With r²SCAN, we obtain for Th2Mn3Co in P63/mmc a shear modulus of 45 GPa and a Young's modulus E of 112 GPa.
Calculations on Ti3RuO8 in Immm with r²SCAN+DMFT at 600 K, paramagnetic yield a largest instantaneous local magnetic moment along one axis from DMFT of 2.03 μ_B and a largest long-lived local moment along one axis in paramagnetic DMFT of 1.67 μ_B.